Computed values

HfZrTi2O8 (Pm, No. 6) ((001)-plane biaxial strain: +1.6%, cell clamped out of plane) was studied in PBE+U, where its electron effective mass equals 1.06 electron masses.
SnZnO2 (P4mm) was studied in PBE+D3(BJ) (remark: doubtful), where its electron effective mass equals 0.32 electron masses.
WP (P-6m2, No. 187) was studied in GGA-PBEsol, where its density of states within about 0.2 eV of the Fermi level equals 0.383 states/eV per atom and its mean Fermi velocity equals 6.821 10⁵ m/s.
Within PET-OMat-S (machine-learned potential), Ti3Mo3Al2C4 (P3m1, No. 156) (biaxially strained by +2% in the (10-10) plane) is found to have a volume of 12.9 Å³ per atom.
Within AM05, Ti5SiN8 (I-4, No. 82) (uniaxially strained by +2% along [100]) is found to have a calculated band gap of 1.06 eV.
PtNi3Al4 (R3, No. 146) (lattice fixed to that of PtNi3Si4) was studied in GGA-PBEsol (remark: doubtful), where its density of states within about 0.2 eV of the Fermi level equals 0.236 states/eV per atom.
Within GGA-PBE, CsRbPb2Br6 (P4/mmm) is found to have a volume of 43.4 Å³ per atom.
Ba4Bi2PN (Amm2, No. 38) was studied in GGA-PBE (remark: doubtful), where its density of states within about 0.2 eV of the Fermi level equals 0.430 states/eV per atom.
Within PBE+D3(BJ), In2PAs (P-4m2, No. 115) (biaxially strained by +0.5% in the (001) plane) (remark: doubtful: the gap is so narrow that the bands may be crossed or inverted) is found to have a calculated smallest direct gap of 0.070 eV.
Co2Cu (P4/mmm, No. 123) was studied in GGA-PBE, where its lowest optical phonon at the zone centre (negative if imaginary) equals -127.0 cm⁻¹.
SrGaGeH (P3m1) was studied in GGA-PBE, where its formation energy equals -0.47 eV per atom.
Within PET-MAD-S 1.6+D3(BJ) (machine-learned potential), TaVSe5 (Pm, No. 6) (external pressure of 3 GPa) is found to have a volume of 23.5 Å³ per atom.